compound; space group; case; theory; remark; result
AgBaGeLiSe4; I-4; ε_[001] = +3%, uniaxial; r²SCAN; -; calculated band-gap energy 1.26 eV
GeSi3; Cm; -3% (001) biaxial strain, out-of-plane dimension fixed; PET-OMAD-S (machine-learned potential); -; "elastic strain energy 25.38 meV per atom; average in-plane stress (tensile positive) -6.983 GPa"
FeO2Zn; P4/mmm; using the CdFeO2 cell parameters; PBEsol; -; "electronic density of states near the Fermi level (within about 0.2 eV) 0.531 states/eV per atom; mean magnitude of the group velocity on the Fermi surface 3.619 10⁵ m/s; spin polarization around the Fermi energy -59.18 %; maximum site-projected spin moment 2.749 μ_B"
InP2Tl; R3m; -2% biaxial strain parallel to (11-20); r²SCAN; -; "elastic strain energy 8.066 meV per atom; average in-plane stress (tensile positive) -2.467 GPa"
3R-CuInO2; -; -; PBEsol; -; calculated minimum direct energy gap 0.775 eV
RuPtCu2Al8; C222; -; PET-MAD-S 1.6 (machine-learned potential); -; mean atomic volume 15.2 Å³/atom
HfTaTiN3; Imm2; -; PBE; -; formation energy per atom -1.46 eV/atom
rock salt NZr; Fm-3m; -; PBE; doubtful; "mean nearest-neighbour distance 2.292 Å; average Zr-site bond length (6 nearest neighbors) 2.292 Å"